formula & symmetry & method & formation energy [eV/atom] \\
\hline
Cm(OH)$_2$Cl & P2$_1$/m, #11 & r²SCAN & -2.20 \\
CuVCl4 & P2/m & r2SCAN+U+rVV10 & -1.19 \\
Ta5Mn & Cmmm & r²SCAN & 0.04 \\
Ir$_2$VTaCa & I$\bar{4}$m2, #119 & r²SCAN & -0.52 \\
IrRhCa$_2$Ge$_2$ & Ibam, #72 & r²SCAN & -0.78 \\
HfSrBr$_6$ & C2/m, #12 & r2SCAN+rVV10 & -1.85 \\
NbZrSc$_2$N$_4$ & P2/m, #10 & r²SCAN & -1.91 \\
PuAcRb$_2$Te$_4$ & P2/m, #10 & r2SCAN+rVV10 & -1.60 \\
Rh$_{12}$Y$_2$Sb$_7$ & P$\bar{3}$, #147 & r²SCAN & -0.61 \\
OsHg$_2$NaO$_4$ & I$\bar{4}$m2, #119 & r2SCAN+rVV10 & -0.87 \\
TaRhCu4 & F-43m & r²SCAN & -0.15 \\
CdK$_2$Si & Cmcm, #63 & r²SCAN & -0.09 \\
MoICl3 & Cc & r2SCAN+U+rVV10 & -0.88 \\
TiNa$_2$OS$_2$ & P2$_1$/c, #14 & r²SCAN & -1.94 \\
SnPbBaBr$_6$ & P4$_2$nm, #102 & r2SCAN+rVV10 & -1.39 \\
AmVP$_2$O$_8$ & C2/m, #12 & r2SCAN+U & -2.81 \\
Cu$_3$In$_2$P$_4$O$_{16}$ & P2$_1$/c, #14 & r²SCAN & -1.95 \\
ZnLa$_2$ & Cmcm, #63 & r²SCAN & -0.22 \\
PtRhNi & I4mm, #107 & r²SCAN & -0.05 \\
C$_{17}$H$_{16}$O & P2$_1$, #4 & r2SCAN+rVV10 & 0.00 \\
In$_{13}$Pd$_6$Yb$_2$ & C2/m, #12 & r²SCAN & -0.56 \\
Ta$_3$HfC$_2$ & P$\bar{3}$m1, #164 & r²SCAN & -0.69 \\
MnCs$_2$Te$_3$ & Cmcm, #63 & r2SCAN+rVV10 & -0.89 \\
PdCo$_2$Ti$_5$Zr$_2$ & P4/mbm, #127 & r²SCAN & -0.26 \\
SnAuAg & R$\bar{3}$m, #166 & r²SCAN & -0.01 \\
InCu$_6$Ca$_{12}$ & Im$\bar{3}$, #204 & r²SCAN & -0.11 \\
Zn$_2$IrMgSr & P4/mmm, #123 & r²SCAN & -0.30 \\
CaAuZn5 & Pnma & r²SCAN & -0.34 \\
AuLiO$_2$ & I4$_1$22, #98 & r²SCAN & -1.01 \\
InAg$_5$F$_8$ & I$\bar{4}$, #82 & r²SCAN & -1.63 \\
Mn$_2$LaCaO$_6$ & Pmn2$_1$, #31 & r2SCAN+U & -2.80 \\
ZnPtIrTi & I$\bar{4}$m2, #119 & r²SCAN & -0.85 \\